First-principles data

AM05 predicts that a neutral vacancy on the silicon sublattice (site 5 of 6) in Si6Sn in C2/m (Si-rich environment, 42 atoms per supercell) (remark: doubtful: it includes the strain energy of another functional's geometry) has a defect formation enthalpy ΔHf of 3.22 eV. r²SCAN predicts that a neutral vacancy on the scandium sublattice (next to 6 Al, 2 In and 6 Sc) in Al5InSc6 in Immm (24-atom host supercell, chemical potentials taken from the elemental phases) has a defect formation enthalpy ΔHf of 1.04 eV. rev-vdW-DF2 gives a neutral vacancy on the hafnium sublattice (site 3 of 3) in Hf3S6Se2Zr in Pm (24-atom host supercell, chemical potentials taken from the elemental phases) (remark: doubtful: it includes the strain energy of another functional's geometry) a defect formation enthalpy ΔHf of 6.88 eV. r²SCAN predicts that a neutral vacancy on the aluminum sublattice in AlCu2Pt2 in R-3m (35-atom host supercell, chemical potentials taken from the elemental phases) has a defect formation enthalpy ΔHf of 1.08 eV.